Task: estimate the r2SCAN result for the Ca-Mg-Sn compound CaMgSn (P-62m, No. 189).
Answer: wavelength (dip in reflectance) 400 nm and reflectance (dip in reflectance) 55 %

Q: What does r2SCAN give for the Mg-Ag-In compound Mg3Ag2In (P4/mmm, No. 123)?
A: The wavelength (dip in reflectance) is 420 nm and the reflectance (dip in reflectance) is 78 %.